First-principles data

Q: What does HSE06 on r2SCAN geometries give for an O atom (bonded to 1 In, 1 Ga and 2 Zn; 3.07 Å from the defect) at an O vacancy (charge +2; the missing O was bonded to 3 In; nearest metals In at 2.1 Å, In at 2.2 Å, In at 2.2 Å, Zn at 3.0 Å and In at 3.2 Å) in a-InGaZnO4 (remark: such values missed their lab check; a learned potential made the glass)?
A: The C_Q (e²qQ/h) of ¹⁷O is -1.50 MHz.

Task: estimate the DFT-r2SCAN result for an O atom (bonded to 3 In and 1 Zn; 2.75 Å from the defect) at an O vacancy holding one H (charge -1; as H on metal; the missing O was bonded to 3 In and 1 Zn; nearest metals Zn at 1.8 Å, In at 1.8 Å, In at 2.2 Å, Zn at 2.9 Å and In at 3.2 Å) in amorphous In-Zn oxide (In:Zn = 2:1) (remark: such values missed their lab check; a learned potential made the glass; it may ionize in a larger cell; metals trap two of the electrons, and in HSE06 such forms are almost never as stable as charge +1).
Answer: C_Q (e²qQ/h) of ¹⁷O -1.83 MHz and asymmetry parameter of the nuclear quadrupole interaction 0.71